Q: What does HISS give for the (0001) surface of Mg4PdZn2 [R-3m] (21.6 Å film)?
A: The work function is 3.3 eV.

Q: What does DD-r²SCANH give for a Sn-for-Si substitution (site 3 of 7) in Ge5Si7 [Pm, #6] (1 of 14 replaced)?
A: The calculated widest gap near the Fermi level is 0.959 eV and the calculated gap between filled and empty levels is 0.959 eV.

Task: estimate the HSE06+D3(BJ) result for a two-dimensional crystal of Au2BrI [P4_2cm, #101] (2L).
Answer: calculated band gap 2.2 eV

Q: What does DFT-LDA give for Ag substituting for Fe in fcc Fe [Fm-3m] (1 in 27)?
A: The density of states within about 0.4 eV of the Fermi level is 1.623 states/eV per atom, the spin polarisation near the Fermi level is -27.27 %, the net spin moment of the cell is 65.3 μB and the largest spin moment on one atom is 2.492 μB.

Task: estimate the HSE06 hybrid DFT result for a neutral vacancy on the O sublattice (next to 2 B) in stillwellite-type strontium borophosphate (supercell size: 24 atoms).
Answer: mean outward shift of the defect site's first shell of neighbours -0.228 Å and largest shift of a host atom 0.338 Å

Task: estimate the DFT (PBEsol) result for a neutral vacancy on the N sublattice (site 1 of 8) in Al2GaInN4 [Pm, #6] (supercell size: 32 atoms).
Answer: calculated widest gap near the Fermi level 1.851 eV and calculated gap between filled and empty levels 0.000 eV

Task: estimate the r²SCAN+SOC result for a neutral vacancy on the Si sublattice (site 5 of 7) in WTi3GeSi7 [P2, #3] (supercell size: 36 atoms).
Answer: density of states within about 0.4 eV of the Fermi level 0.352 states/eV per atom

Task: estimate the MACE-MPA-0 (machine-learned potential) result for AlPdMg4 [I422, #97].
Answer: elastic constant C44 25.73 GPa and Poisson's ratio (Hill average) 0.337

Task: estimate the PBEsol+DMFT result for IrCo9 [P-6m2].
Answer: largest lasting moment of a d shell in the paramagnet 0.721 μB and largest instantaneous moment of a d shell 1.614 μB

Q: What does OFR2 give for Ir3TaSi2 [P4/mmm, #123]?
A: The volume is 14 Å³ per atom.

Q: What does r2SCAN meta-GGA give for AgPt2Mg6 (10-10) [P-3m1, #164] (t_film = 15.9 Å)?
A: The mean distance to the nearest neighbour is 2.683 Å, the distance between the film's outermost nuclei is 15.50 Å and the shortest distance between two atoms is 2.563 Å.

Q: What does MACE-MPA-0 (machine-learned potential) give for PdRhFe (110) [P4/nmm, #129] (t_film = 3.8 Å)?
A: The surface energy is 1.8 J/m².

Task: estimate the DFT (PBEsol) result for Hf3TiNb2CoSb2 [Amm2].
Answer: density of states within about 0.4 eV of the Fermi level 0.682 states/eV per atom, shear modulus (Hill average) 73.34 GPa, Young's modulus (Hill average) 189.2 GPa, highest zone-centre vibration of the computed cell 237.4 cm⁻¹, energy of mixing from Hf3Ti3CoSb2 and Hf3Nb3CoSb2 in the P-62m structure -4.700 meV/atom and Poisson's ratio (Hill average) 0.290

Q: What does HSE06 hybrid DFT give for a C-for-P substitution in GaBaP2O8 [C2/m, #12] (1 of 8 replaced) (remark: doubtful: it includes the strain energy of another functional's geometry)?
A: The substitution energy is 6.9 eV.

Q: What does r2SCAN meta-GGA give for Ba3SrIr8Cu2Sb6 [Fmm2]?
A: The formation energy is -0.5 eV per atom.

Q: What does r2SCAN meta-GGA give for a neutral Fe antisite on the Mn site in Co3Fe4Mn [R-3m, #166] (32-atom supercell, referenced to the pure elements)?
A: The formation energy is -0.3 eV.

Q: What does optB88-vdW give for a neutral Ga antisite on the Zr site in AlGaPt2Zr2 [P-6m2, #187] (36-atom supercell, referenced to the pure elements) (remark: doubtful: it includes the strain energy of another functional's geometry)?
A: The formation energy is 1.4 eV.

Q: What does DFT (PBEsol) give for MoTi3C4 (11-20) [R-3m, #166] (t_film = 7.6 Å)?
A: The work function is 4.1 eV.

Task: estimate the vdW-DF3-opt2 result for NiTiZr2 (110) [P4mm, #99] (t_film = 6.5 Å) (remark: doubtful: it includes the strain energy of another functional's geometry).
Answer: surface energy 1.9 J/m²

Task: estimate the r2SCAN meta-GGA result for a neutral vacancy on the O sublattice (site 4 of 4) in TiGe3O8 [P2/m, #10] (48-atom supercell, referenced to the pure elements).
Answer: formation energy 5.4 eV

Q: What does HSEsol give for InCo2Hf2 (100) [P4/mbm, #127] (t_film = 7.1 Å) (remark: doubtful: it includes the strain energy of another functional's geometry)?
A: The surface energy is 2.1 J/m².

Q: What does DFT (PBEsol) give for a neutral vacancy on the O sublattice (site 2 of 6) in Sn3GaCuO8 [Cm, #8] (supercell size: 26 atoms)?
A: The density of states within about 0.4 eV of the Fermi level is 0.097 states/eV per atom.

Q: What does HSE06 hybrid DFT give for Sb substituting for Sn (site 2 of 3) in Sn3Ge3Se5Te [P3m1] (1 in 9) (remark: doubtful: it includes the strain energy of another functional's geometry)?
A: The substitution energy is 1.2 eV.

Q: What does DFT (PBEsol) give for the (11-20) surface of platinum monoboride (PtB) [P-3m1, #164] (t_film = 4.6 Å)?
A: The surface energy is 2.1 J/m².